First-principles data

formula  case  theory  remark  result
gaseous SbH3  name: antimony trihydride  G0W0@ωB97X-D3(BJ)//ωB97X-D3(BJ)  not checked against measurements  BE of occupied level 2 (levels counted from the highest, degeneracies grouped) 12.4 eV; BE of occupied level 3 (levels counted from the highest, degeneracies grouped) 18.7 eV
gaseous InMe2(OH)  name: hydroxodimethylindium  G0W0@ωB97X-D3(BJ)//ωB97X-D3(BJ)  not checked against measurements  BE of occupied level 2 (levels counted from the highest, degeneracies grouped) 10.4 eV; BE of occupied level 3 (levels counted from the highest, degeneracies grouped) 10.5 eV; BE of occupied level 4 (levels counted from the highest, degeneracies grouped) 12.8 eV; BE of occupied level 5 (levels counted from the highest, degeneracies grouped) 14.1 eV; BE of occupied level 6 (levels counted from the highest, degeneracies grouped) 15.2 eV; BE of occupied level 7 (levels counted from the highest, degeneracies grouped) 21.9 eV
gaseous Sn(dmae)2  name: bis(2-dimethylaminoethoxo)tin  G0W0@ωB97X-D3(BJ)//ωB97X-D3(BJ)  not checked against measurements  BE of occupied level 2 (levels counted from the highest, degeneracies grouped) 8.7 eV; BE of occupied level 3 (levels counted from the highest, degeneracies grouped) 9.1 eV; BE of occupied level 4 (levels counted from the highest, degeneracies grouped) 9.5 eV; BE of occupied level 5 (levels counted from the highest, degeneracies grouped) 10.2 eV; BE of occupied level 6 (levels counted from the highest, degeneracies grouped) 11.0 eV; BE of occupied level 7 (levels counted from the highest, degeneracies grouped) 12.5 eV